| Formula | Case | Theory | Remark | Result |
|---|---|---|---|---|
| Si(111) terminated with one Cl per outermost Si atom | etch step (*Si)2SiCl2 → the surface without it + SiCl2(g) (SiCl2 leaving; once the site has reacted with 1 HCl), 1.15 nm^2 surface supercell | r2SCAN+rVV10 | includes the strain of a crowded layer | ΔZPE‡ -0.07 eV; ZPE(separated products) − ZPE(reactants) -0.11 eV |
| amorphous In-Ga-Zn oxide (In:Ga:Zn = 1:1:4) | O atom (bonded to 1 Ga and 2 Zn; 4.00 Å from the defect) at an O vacancy (charge +2; the missing O was bonded to 4 Zn; nearest metals Zn at 2.0 Å, Zn at 2.1 Å, Zn at 2.2 Å, Zn at 2.8 Å and Zn at 3.3 Å) | DFT (r2SCAN) | not checked against measurements; a learned potential made the glass; without the cell's charged background, about 0.2 eV higher per unit of positive charge; with the core hole its sign may differ | ΔEB(O 1s, initial state) with respect to the pristine-film O average -0.47 eV; ΔEB(O 1s, initial state) with respect to the same site in the defect-free cell -0.02 eV |